Simulation summary

monoclinic TiAl4 in C2/m, No. 12 by LDA (remark: doubtful: it includes the strain energy of another functional's geometry) → energy of formation -0.19 eV/atom